DFT results

According to r²SCAN on r²SCAN+rVV10 geometries, a surface Si atom (bonded to 3 Si, and to O of the adsorbate; 0.4 Å below the adsorbate-free surface's top heavy atom) beside intact adsorbed Cr(CO)6 on bare Si(100), with buckled dimers (p(2×2)) (coverage 0.85 per nm²) (remark: less sure, as electrons probably drifted into a level that the hole pulls down) has an atoms-in-molecules (AIM) charge on Si with the core vacancy present and its charge counted of -0.60 e.
At the r2SCAN level, S_O–v_O in α-quartz SiO2 (charge 0, atom: Si with 2 O at 1.62 to 1.63 Å, 1 S at 2.09 Å and 1 Si at 2.39 Å, 1.3 Å from the defect) shows a net Bader charge on Si in the ground state of 2.31 e and a shift in the QTAIM atomic charge of Si from its value in the defect-free crystal of -0.92 e.
According to r2SCAN, v_Si in β-Si3N4 (charge -2, on the N site with 3 Si at 1.73 Å, atom: Si with 4 N at 1.62 to 1.77 Å, 2.9 Å from the defect) has a net Bader charge on Si in the ground state of 3.07 e and a shift in the QTAIM atomic charge of Si from its value in the defect-free crystal of -0.01 e.
According to r²SCAN on r²SCAN+rVV10 geometries, a surface Si atom (bonded to 4 Ni and Si, and to N of the adsorbate; 0.2 Å above the adsorbate-free surface's top heavy atom) beside intact adsorbed NH2 on clean NiSi(010) slab (Miller indices referred to the Pnma cell with b shortest) (coverage 0.89 per nm²) (remark: the thin slab distorts; the surface is metastable, as it has a lower form) has a Si Bader charge (ground state) of 1.09 e and an atoms-in-molecules (AIM) charge on Si with the core vacancy present and its charge counted of 0.41 e.
At the r2SCAN level, W_i in 4H-SiC [P63mc, No. 186] (4H polytype, charge 0, atom: Si with 4 C at 1.78 to 2.02 Å and 1 W at 2.24 Å, 2.2 Å from the defect) shows a net Bader charge on Si in the ground state of 2.60 e and a shift in the QTAIM atomic charge of Si from its value in the defect-free crystal of -0.13 e.
According to r²SCAN on r²SCAN+rVV10 geometries, a Si atom (in C8H21N2Si; bonded to H and 2 N, and to Co of the surface) of reacted SiH2(NHtBu)2 (split into C8H21N2Si (on Co and Si) and H (on Co and Si)) on pristine CoSi2(111) terminated by a complete Si–Co–Si triple layer (coverage 0.91 per nm²) (remark: other products may be lower) has a Si Bader charge (ground state) of 2.19 e, an atoms-in-molecules (AIM) charge on Si with the core vacancy present and its charge counted of 1.57 e and a number of electrons gained by the adsorbate on core-hole formation from Bader analysis, which overestimates the charge transfer of 0.96.
At the r2SCAN level, Si_Ta in a-Cu50Ta50 (mean over sites) (remark: a learned potential made the glass) shows a QTAIM charge of Si of -0.70 e, a Bader region volume of the Si atom of 16.4 Å^3, a local magnetic moment of Si of 0.0 Bohr magnetons and a first-neighbour distance of the Si atom of 2.45 angstrom.
According to r2SCAN, O_N–v_Si in sinoite (Si2N2O) (charge -3) has a QTAIM charge of a single Si atom 0.8 Å away from the defect centre of 3.19 e, a QTAIM charge of a single O atom 0.9 Å away from the defect centre of -1.63 e, a QTAIM charge of a single O atom 2.0 Å away from the defect centre of -1.62 e, a QTAIM charge of a single N atom 2.1 Å away from the defect centre of -2.30 e, a QTAIM charge of a single O atom 2.2 Å away from the defect centre of -1.63 e and a QTAIM charge of a single Si atom 2.5 Å away from the defect centre of 3.17 e.
At the r²SCAN on r²SCAN+rVV10 geometries level, a surface Si atom (bonded to 3 Ge, and to Si of the adsorbate; 0.1 Å above the adsorbate-free surface's top heavy atom) beside the adsorbed product of the step Si-H* + SiMe3(NMe2) → Si-SiMe3* + HNMe2 on hydrogen-passivated Si0.5Ge0.5(100)-2×1 surface (one H on each dimer atom) (coverage 0.82 per nm²) (remark: one random arrangement of the alloy; the product may have lower forms) shows a Si Bader charge (ground state) of 0.04 e and an atoms-in-molecules (AIM) charge on Si with the core vacancy present and its charge counted of -0.83 e.
At the r²SCAN on r²SCAN+rVV10 geometries level, a Si atom (bonded to H and 3 N) of intact adsorbed SiH(NMe2)3 on clean Cu(111) (coverage 1.14 per nm²) shows a Si Bader charge (ground state) of 2.96 e, an atoms-in-molecules (AIM) charge on Si with the core vacancy present and its charge counted of 2.57 e and a number of electrons gained by the adsorbate on core-hole formation from Bader analysis, which overestimates the charge transfer of 0.48.